DFT results

Task: estimate the GFN1-xTB (tight binding) result for ordered Sn0.25Si0.75 (space group #115) (uniaxial strain ε = +0.75% along [110]) (remark: without LO-TO splitting).
Answer: maximum zone-center phonon frequency (no LO-TO splitting) 454 cm⁻¹

Task: estimate the PBE result for O5 Ti1 W1 (space group #107) (remark: without LO-TO splitting).
Answer: maximum zone-center phonon frequency (no LO-TO splitting) 999 cm⁻¹

Q: What does SevenNet-l3i5 (machine-learned potential) give for La1 Nd1 O3 (space group #156) (remark: without LO-TO splitting)?
A: The maximum zone-center phonon frequency (no LO-TO splitting) is 442 cm⁻¹.

Q: What does MACE-MPA-0 (machine-learned potential) give for ordered AlP0.875As0.125 (space group #146) (remark: without LO-TO splitting)?
A: The maximum zone-center phonon frequency (no LO-TO splitting) is 389 cm⁻¹.

Task: estimate the PET-OMat-S (machine-learned potential) result for Hg1 Pb4 S4 Se1 (space group #8) (remark: without LO-TO splitting).
Answer: maximum zone-center phonon frequency (no LO-TO splitting) 294 cm⁻¹

Task: estimate the EAM (force field) result for Co1 Fe6 Ni1 (space group #123) (remark: without LO-TO splitting).
Answer: maximum zone-center phonon frequency (no LO-TO splitting) 315 cm⁻¹

Q: What does PBE+D4 give for HgZnTe2 (space group P-4m2) (-2.25% uniaxial strain along [110]) (remark: without LO-TO splitting)?
A: The maximum zone-center phonon frequency (no LO-TO splitting) is 146 cm⁻¹.

Task: estimate the PET-OMAD-S (machine-learned potential) result for Cd3 Pt3 Sn2 (space group #6) (remark: without LO-TO splitting).
Answer: maximum zone-center phonon frequency (no LO-TO splitting) 188 cm⁻¹

Task: estimate the PBEsol result for Hg1 Mg1 Se1 Te1 (space group #25) (remark: without LO-TO splitting).
Answer: maximum zone-center phonon frequency (no LO-TO splitting) 272 cm⁻¹

Task: estimate the PET-MAD-S 1.6 (machine-learned potential) result for Ga2 Sr1 (space group #191) (uniaxial strain ε = -4.5% along [1-100]) (remark: without LO-TO splitting).
Answer: maximum zone-center phonon frequency (no LO-TO splitting) 255 cm⁻¹

Q: What does LDA give for C3 Ge5 (space group #215) (remark: without LO-TO splitting)?
A: The maximum zone-center phonon frequency (no LO-TO splitting) is 616 cm⁻¹.

Q: What does PBE+D3(BJ) give for ordered HgS0.5Te0.5 (space group #156) (remark: without LO-TO splitting)?
A: The maximum zone-center phonon frequency (no LO-TO splitting) is 234 cm⁻¹.